Calculated properties

| Crystal | Space group | System | Theory | Remark | Result |
|---|---|---|---|---|---|
| monoclinic ScInRb2S4 | P2/m, monoclinic | - | r2SCAN+D3(BJ)-ATM | - | electron effective mass 0.43 m_0 |
| hexagonal Cu2Na2SeTe | P-6m2, hexagonal | - | OFR2 | - | volume 21.2 Å³ per atom |
| hexagonal ZnMgSSe | P6_3mc, hexagonal | at 2 GPa | LDA | - | computed min. direct gap 2.065 eV |
| trigonal Ga2Cu2SrBa | P-3m1, trigonal | on the lattice of BaSrPd2Ga2 | HSE | - | electronic DOS in a window of about ±0.2 eV centered on the Fermi energy 0.770 states/eV per atom |
| orthorhombic Sn2MgSb2 | Cmc2_1, orthorhombic | - | r²SCAN | - | elastic Debye temperature θD 153.7 K |
| scheelite-type LuAsO4 | - | - | r²SCAN | - | lowest q = 0 optical phonon frequency ν_opt (minus sign if imaginary) 120.4 cm^-1; mean electronic dielectric constant ε∞ 3.786; isotropically averaged refractive index n(λ → ∞) 1.946; Δn (ne − no) -0.046 |
| LiAgTa2S6 | R3 | - | HSE | - | computed energy gap 1.46 eV |
| orthorhombic BiCoS | Pmn2_1, orthorhombic | +2.25% biaxial strain in the (010) plane | HSE | doubtful | computed min. direct gap 0.682 eV |
| orthorhombic MgLiFrTeSe | C222_1, orthorhombic | - | PET-MAD-S 1.6+D3(BJ) (machine-learned potential) | without LO-TO splitting | highest optical phonon frequency at Γ 371 cm^-1 |
| tetragonal Al2CuZr | P4/mmm, tetragonal | - | GGA-PBEsol | - | electronic DOS in a window of about ±0.2 eV centered on the Fermi energy 0.394 states/eV per atom; average electron speed at the Fermi level 5.447 10⁵ m/s; GH 77.22 GPa; VRH-averaged elastic modulus E 190.7 GPa; C11 201.6 GPa; C12 79.89 GPa |
| orthorhombic PbBa2F6 | Immm, orthorhombic | - | HSE06+BSE | - | binding energy of the lowest zero-momentum exciton 1.501 eV; energy of the first bright exciton 5.172 eV; index of refraction n at a wavelength of 589 nm accounting for electron-hole attraction 1.720 |
| Mn2FeCoAl8 | I4/mmm | - | AM05 | - | volume 12.7 Å³ per atom |
| Hf2ZrTaTi8 | C2/m | - | r²SCAN | - | electronic DOS in a window of about ±0.4 eV centered on the Fermi energy 1.057 states/eV per atom; maximum zone-centre vibrational frequency of the computational cell 273.3 cm^-1; energy of mixing ΔE_mix (reference states: HfZrTi4 and HfTaTi4, both in space group Immm) 4.054 meV/atom |
| NbMoGe4 | C2/m | - | HSE | - | electronic DOS in a window of about ±0.2 eV centered on the Fermi energy 0.248 states/eV per atom |
| Ni5Al | Cmmm | - | r²SCAN | - | computed energy gap 0.00 eV |
| orthorhombic NiSc2As | Amm2, orthorhombic | -3% biaxial strain in the (001) plane | r²SCAN | - | distance from scandium to the furthest atom in its first coordination sphere 2.972 Å; out-of-plane strain ε⊥ for the (001) orientation 2.221 % |